Simulation summary

The (102) surface of Pt14CuGe (P4/mmm) was studied in r2SCAN, where its E$_{surf}$ equals 1.7 J/m^2.
Within r2SCAN, Y$_2$Ni(01$\bar{1}$2) surface (P3m1) is found to have an E$_{surf}$ of 1.1 J/m^2.
Sr$_2$ScAsO$_6$(211) surface (Fm$\bar{3}$m) was studied in r2SCAN, where its E$_{surf}$ equals 1.7 J/m^2.
NbWB(131) surface (Fmmm) was studied in r2SCAN, where its E$_{surf}$ equals 3.3 J/m^2.
Mg$_3$HgS$_4$(210) surface (P$\bar{4}$3m) was studied in r2SCAN, where its E$_{surf}$ equals 0.8 J/m^2.
Within r2SCAN, the (201) surface of CoOsSiP7 (Pc) (no spin) (remark: may be polar) is found to have an E$_{surf}$ of 1.4 J/m^2.
Within r2SCAN, LiCuGa$_2$S$_4$(105) surface (I$\bar{4}$2m) is found to have an E$_{surf}$ of 0.6 J/m^2.
(COS)(CO$_2$)$_7$(10$\bar{1}$) surface (P2$_1$) was studied in r2SCAN+rVV10, where its E$_{surf}$ equals 0.1 J/m^2.
dimolybdenum nitride(10$\bar{1}$6) surface (P6$_3$/mmc) was studied in r2SCAN, where its E$_{surf}$ equals 2.7 J/m^2.
CuHg$_2$Cd$_8$MoTe$_8$Se$_4$(010) surface (Cm) was studied in r2SCAN+rVV10, where its E$_{surf}$ equals 0.3 J/m^2.
the Bi2CuSbO10Te2(110) surface (P-1) was studied in r2SCAN, where its E$_{surf}$ equals 0.3 J/m^2.
Within r2SCAN, epsilon-iron monosilicide(221) surface is found to have an E$_{surf}$ of 2.2 J/m^2.
Within r2SCAN, SrLa$_8$Zr$_7$N$_{16}$(103) surface (P1) is found to have an E$_{surf}$ of 0.9 J/m^2.
Sb$_2$TeSe$_3$(001) surface (P2$_1$/m) was studied in r2SCAN+rVV10, where its E$_{surf}$ equals 0.3 J/m^2.
CsV$_3$O$_6$(001) surface (P2$_1$/m) was studied in r2SCAN, where its E$_{surf}$ equals 0.3 J/m^2.
Within r2SCAN, NaBaTiTaO$_6$(211) surface (F$\bar{4}$3m) is found to have an E$_{surf}$ of 1.1 J/m^2.
Within r2SCAN, the (100) surface of Be8BCl3F16 (P2) is found to have an E$_{surf}$ of 0.0 J/m^2.
Within r2SCAN+rVV10, AcCuAs$_2$(011) surface (Imm2) is found to have an E$_{surf}$ of 1.1 J/m^2.
InGa$_3$Se$_5$(010) surface (I2$_1$2$_1$2$_1$) was studied in r2SCAN+rVV10 (remark: may be polar), where its E$_{surf}$ equals 0.6 J/m^2.
Within r2SCAN+rVV10, the (011) surface of Li4Ba2SrBi4 (Immm) is found to have an E$_{surf}$ of 0.7 J/m^2.
Within r2SCAN, the (001) surface of TaIr4Sb (I4/mmm) is found to have an E$_{surf}$ of 0.2 J/m^2.
Nb$_{12}$SnSi$_5$C$_6$(0001) surface (P$\bar{6}$2m) was studied in r2SCAN, where its E$_{surf}$ equals 1.9 J/m^2.
Sc$_2$Co$_3$Si(11$\bar{2}$2) surface (P6$_3$/mmc) was studied in r2SCAN, where its E$_{surf}$ equals 2.1 J/m^2.
NiAl$_2$GeO$_6$(01$\bar{1}$5) surface (R3) was studied in r2SCAN+U, where its E$_{surf}$ equals 1.7 J/m^2.